DFT results

Calculations on CH$_3$NCH$_2$* dissociation to CH$_3$NCH* + H* at the (111) surface of platinum with rev-vdW-DF2 (remark: not checked against measurements) yield a reaction energy (each species adsorbed separately) of -0.29 eV.
With RPBE//rev-vdW-DF2, we obtain for the reaction HCOOH* → HCO* + OH* on Mo(110) precovered with 2.9 (CH3)3CN per nm² (1.75 nm² cell) (remark: not checked against measurements) a reaction energy (each species adsorbed separately) of -1.42 eV.